Relaxed structures from a DFT study of the ligand transfer Cl* + HCOOH → HCOO* + HCl, which hands HCOO to a top Cu atom (originally bonded to 3 Cl) on CuCl(110)

They can include metastable forms and reference structures, such as a clean host or a free molecule. Learned potentials proposed many of the starting structures, and made any amorphous part.

A slab (CCl40Cu40H2O2), relaxed in r2SCAN+rVV10 with the first 32 atoms held:
85
Lattice="13.0353 0 0 -4.3451 12.2898 0 0 0 22.5" pbc="T T F"
Cl 12.092 0.632 6
Cl 7.573 3.756 6.148
Cl -0.889 9.803 6.06
Cl 0.627 3.82 6.333
Cl 3.107 6.953 6.313
Cl 5.099 0.715 6.448
Cl 9.608 7.147 6.45
Cl 5.309 10.296 6.463
Cu 8.016 5.711 7.099
Cu 1.366 5.764 7.077
Cu 10.294 0.225 7.223
Cu 11.758 2.483 7.181
Cu 5.871 2.699 7.224
Cu 3.611 8.974 7.188
Cu -2.691 9.455 7.329
Cu -1.094 11.67 7.266
Cu 2.145 3.43 7.918
Cu 6.045 8.844 7.964
Cu 6.531 0.424 8.143
Cu -1.965 7.074 8.071
Cl 1.945 0.923 8.221
Cl 4.275 4.064 8.2
Cu 4.342 6.754 8.201
Cu 12.612 0.35 8.257
Cu 8.169 3.28 8.26
Cl 10.572 4.003 8.264
Cu -0.366 9.421 8.283
Cl 8.449 10.142 8.255
Cl 1.986 10.181 8.281
Cl 8.697 0.835 8.622
Cl 6.624 6.789 8.587
Cl 0.17 7.002 8.607
Cu 11.792 2.792 9.724
Cu 5.503 2.906 9.731
Cu 3.259 9.071 9.784
Cu -1.336 12.081 9.849
Cu -3.186 9.394 9.866
Cl 0.989 3.723 10.044
Cl 5.435 9.897 10.13
Cl 5.303 0.685 10.207
Cl 9.85 6.996 10.169
Cl 3.243 6.838 10.256
Cl 11.861 0.631 10.38
Cl 7.57 3.816 10.36
Cl -1.021 9.913 10.416
Cu 1.114 5.905 10.721
Cu 5.276 12.081 10.732
Cu 7.848 6.093 10.759
Cl 2.237 0.763 11.942
Cl 4.378 3.687 11.852
Cl 11.06 3.887 11.899
Cl 2.262 9.989 11.898
Cl 8.635 9.954 11.965
Cu 2.063 3.646 12.074
Cu 10.539 6.264 12.241
Cl -0.168 7.048 12.234
Cl 6.325 6.97 12.237
Cu 6.264 9.474 12.2
Cu 6.029 0.516 12.309
Cl 8.43 0.884 12.288
Cu 8.906 4.098 12.349
Cu 3.802 5.787 12.338
Cu 0.156 0.216 12.454
Cu 0.206 9.57 12.6
Cu 8.216 6.427 13.245
Cu 3.898 9.396 13.239
Cu 5.323 11.6 13.246
Cu -0.679 2.55 13.295
Cu 1.443 5.809 13.283
Cu 9.781 8.576 13.261
Cu -0.611 11.946 13.267
Cu 5.469 2.781 13.689
Cl 11.648 0.579 13.998
Cl 7.487 3.932 14.028
Cl 3.158 7.141 13.987
Cl -1.411 9.939 14.046
Cl 1.035 3.741 14.091
Cl 5.402 0.631 14.423
Cl 5.714 9.743 14.437
Cl 10.01 6.734 14.489
O 4.272 3.774 15.11
H 6.247 5.012 15.429
C 4.433 4.732 15.844
O 5.554 5.398 16.01
H 3.627 5.137 16.463

A slab (CCl40Cu40H2O2), relaxed in r2SCAN+rVV10 with the first 32 atoms held:
85
Lattice="13.0353 0 0 -4.3451 12.2898 0 0 0 22.5" pbc="T T F"
Cl 12.092 0.632 6
Cl 7.573 3.756 6.148
Cl -0.889 9.803 6.06
Cl 0.627 3.82 6.333
Cl 3.107 6.953 6.313
Cl 5.099 0.715 6.448
Cl 9.608 7.147 6.45
Cl 5.309 10.296 6.463
Cu 8.016 5.711 7.099
Cu 1.366 5.764 7.077
Cu 10.294 0.225 7.223
Cu 11.758 2.483 7.181
Cu 5.871 2.699 7.224
Cu 3.611 8.974 7.188
Cu -2.691 9.455 7.329
Cu -1.094 11.67 7.266
Cu 2.145 3.43 7.918
Cu 6.045 8.844 7.964
Cu 6.531 0.424 8.143
Cu -1.965 7.074 8.071
Cl 1.945 0.923 8.221
Cl 4.275 4.064 8.2
Cu 4.342 6.754 8.201
Cu 12.612 0.35 8.257
Cu 8.169 3.28 8.26
Cl 10.572 4.003 8.264
Cu -0.366 9.421 8.283
Cl 8.449 10.142 8.255
Cl 1.986 10.181 8.281
Cl 8.697 0.835 8.622
Cl 6.624 6.789 8.587
Cl 0.17 7.002 8.607
Cu 11.74 2.77 9.729
Cu 3.284 9.04 9.747
Cu 5.531 2.959 9.759
Cu -1.285 12.07 9.817
Cu -3.198 9.384 9.871
Cl 0.958 3.723 10.018
Cl 5.424 9.906 10.135
Cl 5.294 0.71 10.185
Cl 9.891 6.991 10.184
Cl 3.218 6.831 10.271
Cl 11.874 0.622 10.385
Cl 7.597 3.809 10.378
Cl -1.019 9.9 10.42
Cu 1.077 5.905 10.709
Cu 5.292 12.103 10.704
Cu 8.009 6.015 10.993
Cl 2.269 0.759 11.913
Cl 4.273 3.736 11.868
Cl 11.045 3.876 11.941
Cl 2.244 10.015 11.943
Cl 8.651 9.945 11.982
Cu 1.821 3.481 12.066
Cl 6.306 6.983 12.121
Cu 6.098 0.174 12.241
Cu 6.295 9.493 12.194
Cl 8.424 0.872 12.267
Cu 10.343 6.237 12.294
Cl -0.116 7.008 12.29
Cu 4.046 5.925 12.357
Cu 0.183 0.345 12.459
Cu 8.919 4.063 12.525
Cu 0.164 9.457 12.576
Cu 1.594 5.788 13.214
Cu 3.946 9.468 13.239
Cu 5.402 11.673 13.23
Cu 5.658 2.622 13.259
Cu -0.482 2.701 13.275
Cu 9.692 8.514 13.301
Cu -0.658 11.828 13.261
Cu 8.033 6.415 13.541
Cl 11.682 0.731 13.977
Cl 7.371 3.872 14.048
Cl 3.229 7.199 14.023
Cl -1.433 9.882 14.062
Cl 1.253 3.77 14.212
Cl 5.319 0.679 14.3
Cl 5.769 9.835 14.423
Cl 10.075 6.699 14.517
O 6.761 6.867 15.163
H 4.542 6.453 15.696
C 6.361 6.159 16.068
O 5.092 5.978 16.359
H 7.015 5.597 16.743

A slab (CCl40Cu40H2O2), relaxed in r2SCAN+rVV10 with the first 32 atoms held:
85
Lattice="13.0353 0 0 -4.3451 12.2898 0 0 0 22.5" pbc="T T F"
Cl 12.092 0.632 6
Cl 7.573 3.756 6.148
Cl -0.889 9.803 6.06
Cl 0.627 3.82 6.333
Cl 3.107 6.953 6.313
Cl 5.099 0.715 6.448
Cl 9.608 7.147 6.45
Cl 5.309 10.296 6.463
Cu 8.016 5.711 7.099
Cu 1.366 5.764 7.077
Cu 10.294 0.225 7.223
Cu 11.758 2.483 7.181
Cu 5.871 2.699 7.224
Cu 3.611 8.974 7.188
Cu -2.691 9.455 7.329
Cu -1.094 11.67 7.266
Cu 2.145 3.43 7.918
Cu 6.045 8.844 7.964
Cu 6.531 0.424 8.143
Cu -1.965 7.074 8.071
Cl 1.945 0.923 8.221
Cl 4.275 4.064 8.2
Cu 4.342 6.754 8.201
Cu 12.612 0.35 8.257
Cu 8.169 3.28 8.26
Cl 10.572 4.003 8.264
Cu -0.366 9.421 8.283
Cl 8.449 10.142 8.255
Cl 1.986 10.181 8.281
Cl 8.697 0.835 8.622
Cl 6.624 6.789 8.587
Cl 0.17 7.002 8.607
Cu 11.805 2.791 9.717
Cu 5.562 2.945 9.719
Cu 3.256 9.056 9.778
Cu -3.208 9.344 9.865
Cu -1.309 12.112 9.852
Cl 0.993 3.736 10.045
Cl 5.428 9.907 10.133
Cl 5.3 0.711 10.193
Cl 9.851 6.97 10.178
Cl 3.262 6.84 10.28
Cl 11.871 0.629 10.384
Cl 7.615 3.813 10.373
Cl -1.045 9.926 10.401
Cu 1.124 5.94 10.693
Cu 5.281 12.098 10.719
Cu 7.856 6.085 10.812
Cl 4.427 3.718 11.83
Cl 11.064 3.875 11.883
Cl 2.244 10.029 11.907
Cl 2.255 0.779 11.952
Cu 2.143 3.747 12.038
Cl 8.632 9.945 11.964
Cl -0.182 7.04 12.223
Cl 6.318 6.973 12.245
Cu 6.254 9.461 12.197
Cu 6.067 0.453 12.272
Cl 8.44 0.895 12.295
Cu 10.466 6.237 12.27
Cu 0.173 0.211 12.448
Cu 8.937 3.952 12.434
Cu 3.932 5.818 12.439
Cu 0.18 9.511 12.557
Cu 1.508 5.882 13.247
Cu 3.889 9.399 13.235
Cu 5.337 11.601 13.235
Cu -0.611 11.889 13.226
Cu -0.692 2.541 13.283
Cu 8.147 6.245 13.332
Cu 9.705 8.525 13.261
Cu 5.546 2.782 13.647
Cl 11.669 0.572 14.003
Cl 1.021 3.787 14.016
Cl 3.176 7.193 14.022
Cl -1.413 9.921 14.036
Cl 7.48 3.983 14.063
Cl 5.407 0.615 14.396
Cl 5.718 9.755 14.432
Cl 9.995 6.731 14.502
O 4.368 3.914 15.01
H 3.884 1.723 15.694
C 3.597 3.571 15.884
O 3.353 2.329 16.25
H 3.019 4.288 16.476

A slab (CCl39Cu40HO2), relaxed in r2SCAN+rVV10 with the first 32 atoms held:
83
Lattice="13.0353 0 0 -4.3451 12.2898 0 0 0 22.5" pbc="T T F"
Cl 12.092 0.632 6
Cl 7.573 3.756 6.148
Cl -0.889 9.803 6.06
Cl 0.627 3.82 6.333
Cl 3.107 6.953 6.313
Cl 5.099 0.715 6.448
Cl 9.608 7.147 6.45
Cl 5.309 10.296 6.463
Cu 8.016 5.711 7.099
Cu 1.366 5.764 7.077
Cu 10.294 0.225 7.223
Cu 11.758 2.483 7.181
Cu 5.871 2.699 7.224
Cu 3.611 8.974 7.188
Cu -2.691 9.455 7.329
Cu -1.094 11.67 7.266
Cu 2.145 3.43 7.918
Cu 6.045 8.844 7.964
Cu 6.531 0.424 8.143
Cu -1.965 7.074 8.071
Cl 1.945 0.923 8.221
Cl 4.275 4.064 8.2
Cu 4.342 6.754 8.201
Cu 12.612 0.35 8.257
Cu 8.169 3.28 8.26
Cl 10.572 4.003 8.264
Cu -0.366 9.421 8.283
Cl 8.449 10.142 8.255
Cl 1.986 10.181 8.281
Cl 8.697 0.835 8.622
Cl 6.624 6.789 8.587
Cl 0.17 7.002 8.607
Cu 11.814 2.82 9.728
Cu 3.283 9.039 9.743
Cu 5.488 2.941 9.774
Cu -1.303 12.117 9.848
Cu -3.188 9.359 9.859
Cl 0.988 3.742 10.041
Cl 5.411 9.933 10.12
Cl 5.317 0.688 10.187
Cl 9.84 6.984 10.159
Cl 3.209 6.826 10.299
Cl 11.874 0.649 10.385
Cl 7.592 3.802 10.366
Cl -1.031 9.935 10.408
Cu 5.297 12.132 10.717
Cu 1.077 5.901 10.81
Cu 7.867 6.054 10.807
Cl 4.391 3.793 11.827
Cl 2.264 0.786 11.919
Cl 11.027 3.872 11.918
Cl 2.189 9.962 11.913
Cl 8.66 9.985 11.964
Cu 2.116 3.819 12.067
Cl -0.278 7.096 12.185
Cl 6.364 7.081 12.167
Cu 6.315 9.512 12.174
Cu 6.062 0.307 12.272
Cl 8.438 0.883 12.299
Cu 10.425 6.265 12.267
Cu 0.185 0.228 12.423
Cu 8.89 4.044 12.448
Cu 3.592 6.119 12.382
Cu 0.113 9.51 12.634
Cu 3.946 9.793 13.119
Cu 5.544 11.75 13.238
Cu -0.672 2.569 13.266
Cu 5.71 2.739 13.33
Cu 8.119 6.37 13.326
Cu 9.724 8.569 13.288
Cu -0.657 11.913 13.287
Cu 1.223 5.862 13.368
Cl 11.755 0.585 14.06
Cl 1.085 3.704 14.055
Cl 7.398 4.059 14.058
Cl -1.458 9.967 14.111
O 4.001 6.517 14.187
Cl 5.334 0.768 14.328
Cl 5.651 9.779 14.411
Cl 9.964 6.744 14.512
O 1.906 7.045 14.804
C 3.139 6.98 14.992
H 3.535 7.358 15.945

A slab (CCl39Cu40HO2), relaxed in r2SCAN+rVV10 with the first 32 atoms held:
83
Lattice="13.0353 0 0 -4.3451 12.2898 0 0 0 22.5" pbc="T T F"
Cl 12.092 0.632 6
Cl 7.573 3.756 6.148
Cl -0.889 9.803 6.06
Cl 0.627 3.82 6.333
Cl 3.107 6.953 6.313
Cl 5.099 0.715 6.448
Cl 9.608 7.147 6.45
Cl 5.309 10.296 6.463
Cu 8.016 5.711 7.099
Cu 1.366 5.764 7.077
Cu 10.294 0.225 7.223
Cu 11.758 2.483 7.181
Cu 5.871 2.699 7.224
Cu 3.611 8.974 7.188
Cu -2.691 9.455 7.329
Cu -1.094 11.67 7.266
Cu 2.145 3.43 7.918
Cu 6.045 8.844 7.964
Cu 6.531 0.424 8.143
Cu -1.965 7.074 8.071
Cl 1.945 0.923 8.221
Cl 4.275 4.064 8.2
Cu 4.342 6.754 8.201
Cu 12.612 0.35 8.257
Cu 8.169 3.28 8.26
Cl 10.572 4.003 8.264
Cu -0.366 9.421 8.283
Cl 8.449 10.142 8.255
Cl 1.986 10.181 8.281
Cl 8.697 0.835 8.622
Cl 6.624 6.789 8.587
Cl 0.17 7.002 8.607
Cu 11.726 2.773 9.728
Cu 3.284 9.026 9.737
Cu 5.534 2.952 9.756
Cu -1.29 12.081 9.821
Cu -3.211 9.36 9.876
Cl 0.922 3.739 10.018
Cl 5.43 9.9 10.137
Cl 5.3 0.696 10.177
Cl 9.891 6.975 10.182
Cl 3.249 6.82 10.28
Cl 11.877 0.642 10.39
Cl 7.581 3.816 10.369
Cl -1.025 9.91 10.411
Cu 1.099 5.923 10.714
Cu 5.308 12.095 10.709
Cu 8.007 6.016 11.003
Cl 4.251 3.746 11.845
Cl 2.276 0.795 11.912
Cl 2.292 9.975 11.941
Cl 10.893 3.899 12.039
Cl 8.665 9.978 11.961
Cu 1.745 3.56 12.078
Cu 6.127 0.047 12.201
Cl 6.383 6.999 12.225
Cu 6.313 9.497 12.19
Cl 8.434 0.857 12.276
Cu 10.442 6.273 12.301
Cl -0.115 7.044 12.263
Cu 4.055 5.925 12.383
Cu 0.2 0.414 12.49
Cu 0.184 9.537 12.559
Cu 8.776 4.06 12.65
Cu 5.548 2.399 13.043
Cu 1.602 5.876 13.238
Cu 5.374 11.628 13.242
Cu -0.584 11.95 13.239
Cu -0.54 2.749 13.302
Cu 9.755 8.586 13.273
Cu 3.974 9.357 13.272
Cu 8.225 6.488 13.512
O 7.164 3.65 13.637
Cl 11.667 0.751 13.975
Cl -1.392 9.992 14.039
Cl 3.279 7.182 14.05
Cl 1.194 3.839 14.212
Cl 5.474 0.616 14.338
Cl 5.815 9.815 14.434
Cl 10.218 6.834 14.53
C 6.807 4.344 14.667
O 7.234 5.458 14.965
H 6.046 3.869 15.305
